crystal  case  theory  shortest Rh-Rh bond length at the adsorbate/surface interface [Å]  shortest interfacial C–Rh bond, adsorbate C to surface Rh [Å]  shortest interfacial O–Rh bond, adsorbate O to surface Rh [Å]  length of the longest C-C bond within the adsorbed species [Å]  longest intra-adsorbate Rh-O bond length [Å]  longest intra-adsorbate C-O bond length [Å]
Rh(CH3C(O)CHC(CH2)O)(acac) adsorbed on Rh(211)  acac: acetylacetonate  rev-vdW-DF2  2.57  2.11  2.00  1.51  2.22  1.32